Simulation summary

Q: What does DFT-r2SCAN give for Cu4TiS4 (I-42m)?
A: The energy separation ΔE to the next valence band is 0.00 eV.

Q: What does DFT-r2SCAN give for LuAlCO (P63mc)?
A: The energy separation ΔE to the next valence band is 0.00 eV.

Task: estimate the DFT-r2SCAN result for ZrSnSi2O7 (C2).
Answer: energy separation ΔE to the next valence band 1.73 eV

Task: estimate the DFT-r2SCAN result for MgThN2 (Pnma).
Answer: energy separation ΔE to the next valence band 0.00 eV

Task: estimate the r2SCAN+rVV10 result for C15H12BrFN2O4 (P1).
Answer: energy separation ΔE to the next valence band 0.16 eV

Task: estimate the DFT-r2SCAN result for AgCu2PSe4 (I-42m).
Answer: energy separation ΔE to the next valence band 0.05 eV

Task: estimate the r2SCAN+rVV10 result for C4S3Cl4 (P-1).
Answer: energy separation ΔE to the next valence band 0.02 eV

Q: What does r2SCAN+rVV10 give for Sc2Br2Cl (C2/m)?
A: The energy separation ΔE to the next valence band is 0.16 eV.

Task: estimate the DFT-r2SCAN result for Ta2Ru3Sn2 (R3m).
Answer: energy separation ΔE to the next valence band 0.00 eV

Task: estimate the DFT-r2SCAN result for SrHfGe2O7 (C2).
Answer: energy separation ΔE to the next valence band 0.17 eV

Q: What does r2SCAN+rVV10 give for C16H16N6O8 (C2)?
A: The energy separation ΔE to the next valence band is 0.15 eV.

Task: estimate the DFT-r2SCAN result for Ag2ZrSeS2 (C2/m).
Answer: energy separation ΔE to the next valence band 0.06 eV

Q: What does r2SCAN+rVV10 give for Lu2Br3 (C2/m)?
A: The energy separation ΔE to the next valence band is 0.27 eV.

Task: estimate the r2SCAN+rVV10 result for IO2F (P212121).
Answer: energy separation ΔE to the next valence band 0.00 eV

Q: What does DFT-r2SCAN give for Ac2N2Se (C2/c)?
A: The energy separation ΔE to the next valence band is 0.11 eV.

Q: What does r2SCAN+rVV10 give for C6H6FeN3O2S (P-1)?
A: The energy separation ΔE to the next valence band is 0.12 eV.

Task: estimate the r2SCAN+rVV10 result for ordered Rb0.2K0.8Br (I4/mmm).
Answer: energy separation ΔE to the next valence band 0.00 eV

Task: estimate the r2SCAN+rVV10 result for MoTeSe (P-6m2).
Answer: energy separation ΔE to the next valence band 0.53 eV

Task: estimate the r2SCAN+rVV10 result for CsNaSe (P4/nmm).
Answer: energy separation ΔE to the next valence band 0.00 eV

Task: estimate the DFT-r2SCAN result for FeBe4Si (F-43m).
Answer: energy separation ΔE to the next valence band 0.95 eV

Task: estimate the DFT-r2SCAN result for ordered BaHf0.5Zr0.5O3 (Fm-3m).
Answer: energy separation ΔE to the next valence band 0.00 eV

Q: What does r2SCAN+rVV10 give for KSrScBr6 (P-31c)?
A: The energy separation ΔE to the next valence band is 0.00 eV.

Q: What does DFT-r2SCAN give for anatase HfO2?
A: The energy separation ΔE to the next valence band is 0.00 eV.

Q: What does r2SCAN+rVV10 give for C15H17N5O (P-1)?
A: The energy separation ΔE to the next valence band is 0.08 eV.